Computed values

Formula, Space group, System, Theory, Remark, Result
Ti3InN, "Cmmm, No. 65", -, r2SCAN meta-GGA, -, electron-phonon coupling constant λ 0.735; electrons' mean free path at 300 K 2.192 nm
WTa, "Fd-3m, No. 227", same cell size and shape as WMo, r2SCAN meta-GGA, -, electron-phonon coupling constant λ 0.362; electrons' mean free path at 300 K 12.68 nm
Sc3Ga, Pm-3m, -, DFT (PBEsol), doubtful: two programs disagree under PBEsol, electron-phonon coupling constant λ 0.800
ordered W0.75Mo0.25, "Ama2, No. 40", -, r2SCAN meta-GGA, -, electron-phonon coupling constant λ 0.262; electrons' mean free path at 300 K 11.15 nm
TiTaW6, "Amm2, No. 38", -, r2SCAN meta-GGA, -, electron-phonon coupling constant λ 0.236; electrons' mean free path at 300 K 16.04 nm
ZrSc, Pbcm, 2 + 2 superlattice, r2SCAN meta-GGA, -, electron-phonon coupling constant λ 0.527; electrons' mean free path at 300 K 1.909 nm
CoCuIn3, P3m1, +1% biaxial strain in the (11-20) plane, DFT (PBEsol), -, electron-phonon coupling constant λ 0.160; electrons' mean free path at 300 K 15.61 nm
marcasite-type NiSb2, -, -, DFT (PBEsol), -, electron-phonon coupling constant λ 0.279; electrons' mean free path at 300 K 11.62 nm
Zr3HfCN3, "Amm2, No. 38", -, r2SCAN meta-GGA, -, electron-phonon coupling constant λ 0.567; electrons' mean free path at 300 K 6.718 nm
GeSb, "Fm-3m, No. 225", same cell size and shape as AuSb, r2SCAN meta-GGA, -, electron-phonon coupling constant λ 1.037; electrons' mean free path at 300 K 6.554 nm
BaLaN4, "C2, No. 5", -, r2SCAN meta-GGA, -, electron-phonon coupling constant λ 0.449; electrons' mean free path at 300 K 5.081 nm
Cr3Si-type Ti3Pt, -, -, r2SCAN meta-GGA, -, electron-phonon coupling constant λ 0.754; electrons' mean free path at 300 K 1.511 nm